Calculated properties

Within r²SCAN, Sr5Au2O8 (space group I4/mmm) (temperature: 300, carriers: electrons, doping: 19) is found to have a ratio of the best axis's peak power factor with electrons at 300 K by AMSET to the worst axis's at that doping of 5.2, a peak figure of merit with electrons at 300 K for an assumed lattice of 0.12, an electrons' deformation potential of 2.1 eV, an electronic permittivity, as AMSET was given it of 4.3 and a static permittivity, as AMSET was given it of 13.2.